Simulation summary

## BN [F-43m], knocked-on nitrogen atom, 184-atom simulation box at 0 K, one trajectory at recoil energy 35.7 eV, 4 bonded B neighbours, knock-on along [-0.2 -1 -0.57] at 29° to the direction towards one of them, B atom 1.4 Å forward along the recoil axis and 0.8 Å off it
r²SCAN molecular dynamics results
time of maximum E$_{pot}$: 27.9 fs
recoil atom displacement at peak potential energy: 2.43 angstrom
minimum B–B distance reached in the cell: 1.72 angstrom
minimum B–N distance reached in the cell: 1.03 angstrom
minimum N–N distance reached in the cell: 1.17 angstrom